Calculated properties

| compound | symmetry | method | result |
|---|---|---|---|
| Ti3Ni | I-42m | DFT-r2SCAN | E$_{form}$ -0.17 eV atom⁻¹ |
| Na$_2$HgF$_6$ | Fm$\bar{3}$m, #225 | DFT-r2SCAN | site magnetic moment (max.) 0.56 μ_B; J$_s$ 0.00 T; energy change from FM to the most stable non-FM ordering -26.2 meV per magnetic atom |
| YGa$_2$Ge$_2$ | R$\bar{3}$m, #166 | DFT-r2SCAN | theoretical electronic band gap 0.00 eV |
| GePN$_3$ | Cc, #9 | r2SCAN+rVV10 | volume 11.9 Å³/atom |